{"formula": "Mo substituting for Cu at the Σ5 (310)[001] symmetric tilt grain boundary in θ-CuAl2", "case": "1.1 solute atoms per nm²", "xc": "r2SCAN meta-GGA", "remark": "may include another fault beside the boundary; a lower, rearranged form isn't counted", "shortest Mo-Al distance [Å]": 2.59, "shortest Mo-Cu distance [Å]": 2.60, "expansion normal to the boundary, relative to the clean one [Å]": 0.05}